According to DD-r2SCAN, the C_O defect in alpha-alumina (spin state with total moment 0 μB for defect charge +4 and 1 μB for defect charge +3) (remark: it has rearranged away from the named sites; the same atoms are lower as another defect; an unsure charge correction; such values missed their lab check) has a structural relaxation energy of the q = +4 state from the atomic positions of the q = +3 state of 1.85 eV, a Huang–Rhys factor S for relaxation in charge state +4 from the geometry of charge state +3 of 29, a ħΩ (charge +4, +4/+3 configuration coordinate) of 57 meV, a structural relaxation energy of the q = +3 state from the atomic positions of the q = +4 state of 2.06 eV, a Huang–Rhys factor S for relaxation in charge state +3 from the geometry of charge state +4 of 31 and a ħΩ (charge +3, +4/+3 configuration coordinate) of 62 meV.

According to DFT (r2SCAN), the (Be_Ga + Mg_Ga) complex in wurtzite gallium nitride (spin state with total moment 1 μB for defect charge -1 and 0 μB for defect charge -2) (remark: the pair isn't bound at some charges; from an extrapolated curve; such values missed their lab check) has a structural relaxation energy of the q = -1 state from the atomic positions of the q = -2 state of 0.21 eV and a Huang–Rhys factor S for relaxation in charge state -1 from the geometry of charge state -2 of 3.8.

According to DD-r2SCAN, the (Sn_Si + Zn_Si) complex in diamond cubic silicon (Fd-3m, No. 227) (spin state with total moment 1 μB for defect charge -1 and 0 μB for defect charge -2) (remark: such values missed their lab check) has a structural relaxation energy of the q = -1 state from the atomic positions of the q = -2 state of 0.13 eV, a Huang–Rhys factor S for relaxation in charge state -1 from the geometry of charge state -2 of 5.7, a ħΩ (charge -1, -1/-2 configuration coordinate) of 23 meV, a structural relaxation energy of the q = -2 state from the atomic positions of the q = -1 state of 0.14 eV, a Huang–Rhys factor S for relaxation in charge state -2 from the geometry of charge state -1 of 5.6 and a ħΩ (charge -2, -1/-2 configuration coordinate) of 24 meV.

According to HISS, the Si_Hf defect in ordered Hf0.5Zr0.5O2 (Pc, No. 7) (spin state with total moment 0 μB for defect charge 0 and 1 μB for defect charge -1, metastable form of the defect at charge 0) (remark: from an extrapolated curve; such values missed their lab check) has a structural relaxation energy of the q = -1 state from the atomic positions of the q = 0 state of 2.16 eV.

According to hybrid DFT (HSE06), the (N_C + V_C) complex in cubic carbon (Fd-3m, No. 227) (spin state with total moment 1 μB for defect charge 0 and 2 μB for defect charge -1) (remark: may be a broken-symmetry spin state; such values missed their lab check) has a structural relaxation energy of the q = 0 state from the atomic positions of the q = -1 state of 0.11 eV, a Huang–Rhys factor S for relaxation in charge state 0 from the geometry of charge state -1 of 1.2, a ħΩ (charge 0, 0/-1 configuration coordinate) of 86 meV, a structural relaxation energy of the q = -1 state from the atomic positions of the q = 0 state of 0.10 eV, a Huang–Rhys factor S for relaxation in charge state -1 from the geometry of charge state 0 of 1.2 and a ħΩ (charge -1, 0/-1 configuration coordinate) of 82 meV.

According to DFT (r2SCAN), the (Y_Hf + H_i) complex in monoclinic hafnium oxide (spin state with total moment 1 μB for defect charge -1 and 0 μB for defect charge -2, metastable form of the defect at charge -1) (remark: one charge is never the lowest (negative U); the pair isn't bound at some charges; such values missed their lab check) has a structural relaxation energy of the q = -1 state from the atomic positions of the q = -2 state of 1.49 eV, a Huang–Rhys factor S for relaxation in charge state -1 from the geometry of charge state -2 of 49, a ħΩ (charge -1, -1/-2 configuration coordinate) of 27 meV, a structural relaxation energy of the q = -2 state from the atomic positions of the q = -1 state of 1.96 eV, a Huang–Rhys factor S for relaxation in charge state -2 from the geometry of charge state -1 of 52 and a ħΩ (charge -2, -1/-2 configuration coordinate) of 34 meV.

According to DFT (r2SCAN), the (As_Si + Cl_C) complex in 4H-silicon carbide (C_h plus Si_h, net spin 0 μB at charge +2, 1 μB at charge +1, metastable at charge +2) (remark: depends on the cell's size; such values missed their lab check) has a structural relaxation energy of the q = +2 state from the atomic positions of the q = +1 state of 0.64 eV, a Huang–Rhys factor S for relaxation in charge state +2 from the geometry of charge state +1 of 11, a ħΩ (charge +2, +2/+1 configuration coordinate) of 52 meV, a structural relaxation energy of the q = +1 state from the atomic positions of the q = +2 state of 0.32 eV, a Huang–Rhys factor S for relaxation in charge state +1 from the geometry of charge state +2 of 6.1 and a ħΩ (charge +1, +2/+1 configuration coordinate) of 43 meV.

According to HISS, Cu on La's site in hexagonal La2O3 (P-3m1) (net spin 2 μB at charge +2 and 1 μB at charge +1) (remark: it has rearranged away from the named sites; the same atoms are lower as another defect; such values missed their lab check) has a structural relaxation energy of the q = +2 state from the atomic positions of the q = +1 state of 1.11 eV, a Huang–Rhys factor S for relaxation in charge state +2 from the geometry of charge state +1 of 41, a ħΩ (charge +2, +2/+1 configuration coordinate) of 22 meV, a structural relaxation energy of the q = +1 state from the atomic positions of the q = +2 state of 1.23 eV, a Huang–Rhys factor S for relaxation in charge state +1 from the geometry of charge state +2 of 43 and a ħΩ (charge +1, +2/+1 configuration coordinate) of 24 meV.